r2SCAN+rVV10 run on La₄GeBi₂Se in No. 10 finished: occupied Ge 4p band center relative to the Fermi level = -1.01 eV, Bi 6s electron count per atom (filled states) = 1.6, occupied Bi 6s band center relative to the Fermi level = -10.23 eV, Bi 6p electron count per atom (filled states) = 3.7, occupied Bi 6p band center relative to the Fermi level = -1.70 eV, Se 4p electron count per atom (filled states) = 4.6
r2SCAN+rVV10 run on MnCe₃K₄Se₈ in No. 166 finished: occupied Mn 3d band center relative to the Fermi level = -3.14 eV, Se 4p electron count per atom (filled states) = 4.8, occupied Se 4p band center relative to the Fermi level = -2.20 eV
r2SCAN+rVV10 run on La₄TeS₃ in No. 194 finished: occupied Te 5p band center relative to the Fermi level = -3.47 eV, S 3p electron count per atom (filled states) = 4.5, occupied S 3p band center relative to the Fermi level = -4.67 eV
r2SCAN meta-GGA run on Hf4C2SbP in P-6m2 finished: occupied Sb 5p band center relative to the Fermi level = -3.74 eV, P 3p electron count per atom (filled states) = 3.8, occupied P 3p band center relative to the Fermi level = -3.29 eV
r2SCAN meta-GGA run on CoMnYP₂ in No. 119 finished: occupied P 3p band center relative to the Fermi level = -5.15 eV
r2SCAN+rVV10 run on Sn₂AuAs₃ in No. 9 finished: occupied As 4s band center relative to the Fermi level = -11.57 eV, As 4p electron count per atom (filled states) = 3.6, occupied As 4p band center relative to the Fermi level = -3.77 eV
r2SCAN+rVV10 run on BiLa₅Te₄ in No. 139 finished: occupied Bi 6p band center relative to the Fermi level = -2.43 eV, Te 5s electron count per atom (filled states) = 1.6, occupied Te 5s band center relative to the Fermi level = -12.25 eV, Te 5p electron count per atom (filled states) = 4.4, occupied Te 5p band center relative to the Fermi level = -4.01 eV
r2SCAN+rVV10 run on ScLa₃Ba₃Te₈ in No. 166 finished: occupied Sc 3d band center relative to the Fermi level = -3.13 eV, Te 5s electron count per atom (filled states) = 1.7, occupied Te 5s band center relative to the Fermi level = -11.71 eV, Te 5p electron count per atom (filled states) = 4.8, occupied Te 5p band center relative to the Fermi level = -3.40 eV
r2SCAN meta-GGA run on NiSiAsP₂ in No. 8 finished: occupied As 4p band center relative to the Fermi level = -4.62 eV, P 3p electron count per atom (filled states) = 3.5, occupied P 3p band center relative to the Fermi level = -4.67 eV
r2SCAN+rVV10 run on BeCeBaSe₄ in No. 11 finished: occupied Se 4p band center relative to the Fermi level = -2.71 eV
r2SCAN meta-GGA run on PrAsSe in P4/nmm finished: occupied Se 4p band center relative to the Fermi level = -2.04 eV
r2SCAN meta-GGA run on SnSc₂YC in No. 123 finished: occupied Sn 5p band center relative to the Fermi level = -2.67 eV, C 2p electron count per atom (filled states) = 3.5, occupied C 2p band center relative to the Fermi level = -2.82 eV
r2SCAN+rVV10 run on Bi₂Ga₂Cs in No. 139 finished: occupied Bi 6s band center relative to the Fermi level = -10.92 eV, Bi 6p electron count per atom (filled states) = 3.5, occupied Bi 6p band center relative to the Fermi level = -2.70 eV
r2SCAN meta-GGA run on Li3NpTi2Se6 in C2/m finished: occupied Se 4p band center relative to the Fermi level = -3.28 eV
r2SCAN+rVV10 run on PaTe₃ in No. 11 finished: occupied Te 5p band center relative to the Fermi level = -2.68 eV
r2SCAN meta-GGA run on Ti₂In₂MnS₆ in No. 12 finished: occupied Ti 3d band center relative to the Fermi level = -3.70 eV, S 3p electron count per atom (filled states) = 4.7, occupied S 3p band center relative to the Fermi level = -3.85 eV
r2SCAN+rVV10 run on La4ScTe7 in Cm finished: occupied Te 5s band center relative to the Fermi level = -11.65 eV, Te 5p electron count per atom (filled states) = 4.5, occupied Te 5p band center relative to the Fermi level = -3.29 eV
r2SCAN meta-GGA run on SnSc₂C in No. 166 finished: occupied C 2p band center relative to the Fermi level = -2.20 eV
r2SCAN+rVV10 run on BiAg₆Br₁₂ in No. 148 finished: occupied Br 4p band center relative to the Fermi level = -2.49 eV
r2SCAN+rVV10 run on Pa₂ScRb₃Te₆ in No. 12 finished: occupied Pa 5f band center relative to the Fermi level = -0.76 eV, Te 5s electron count per atom (filled states) = 1.7, occupied Te 5s band center relative to the Fermi level = -11.53 eV, Te 5p electron count per atom (filled states) = 4.6, occupied Te 5p band center relative to the Fermi level = -3.21 eV
r2SCAN meta-GGA run on Ni₂YAs₂ in No. 129 finished: occupied As 4p band center relative to the Fermi level = -4.62 eV
r2SCAN+rVV10 run on Sn₆AsSe₃S₂ in No. 12 finished: occupied As 4p band center relative to the Fermi level = -3.20 eV, Se 4p electron count per atom (filled states) = 4.5, occupied Se 4p band center relative to the Fermi level = -3.43 eV, S 3p electron count per atom (filled states) = 4.6, occupied S 3p band center relative to the Fermi level = -3.62 eV
r2SCAN+rVV10 run on Cs2SrInSb2 in Ibam finished: occupied Sb 5s band center relative to the Fermi level = -9.17 eV, Sb 5p electron count per atom (filled states) = 4.3, occupied Sb 5p band center relative to the Fermi level = -2.18 eV
r2SCAN meta-GGA run on BiGa₄In in No. 216 finished: occupied Ga 4p band center relative to the Fermi level = -4.33 eV, Bi 6s electron count per atom (filled states) = 1.8, occupied Bi 6s band center relative to the Fermi level = -10.56 eV, Bi 6p electron count per atom (filled states) = 2.7, occupied Bi 6p band center relative to the Fermi level = -3.02 eV
r2SCAN+rVV10 run on Bi₂PdLa in No. 139 finished: occupied Bi 6s band center relative to the Fermi level = -10.98 eV, Bi 6p electron count per atom (filled states) = 3.3, occupied Bi 6p band center relative to the Fermi level = -2.63 eV
r2SCAN meta-GGA run on Fe₂Dy₂Si₂C in No. 12 finished: occupied C 2p band center relative to the Fermi level = -3.76 eV
r2SCAN meta-GGA run on SnInFe₃S₂ in No. 166 finished: occupied Sn 5s band center relative to the Fermi level = -7.67 eV, Sn 5p electron count per atom (filled states) = 2.6, occupied Sn 5p band center relative to the Fermi level = -3.66 eV, S 3p electron count per atom (filled states) = 4.6, occupied S 3p band center relative to the Fermi level = -4.54 eV
r2SCAN+rVV10 run on MgAg₂SbS₄ in No. 82 finished: occupied S 3p band center relative to the Fermi level = -3.64 eV
r2SCAN+rVV10 run on AuY₈As₃Te₄ in No. 166 finished: occupied As 4p band center relative to the Fermi level = -3.14 eV, Te 5s electron count per atom (filled states) = 1.6, occupied Te 5s band center relative to the Fermi level = -12.38 eV, Te 5p electron count per atom (filled states) = 4.6, occupied Te 5p band center relative to the Fermi level = -3.99 eV
r2SCAN+U+rVV10 run on V₂TlCl₈ in No. 12 finished: occupied Cl 3p band center relative to the Fermi level = -3.16 eV
r2SCAN+rVV10 run on Bi₃La in No. 63 finished: occupied Bi 6p band center relative to the Fermi level = -2.59 eV
r2SCAN meta-GGA run on Hf4W2C3P3 in C2/c finished: occupied P 3p band center relative to the Fermi level = -4.07 eV